tetragonal AlCdPd6 (space group P4/mmm) | PBEsol | volume: 15 Å³ per atom
orthorhombic Cu2GeHgTe4 (space group Pmn21) | PET-OMAD-S+D3(BJ) (machine-learned potential) | volume: 27 Å³ per atom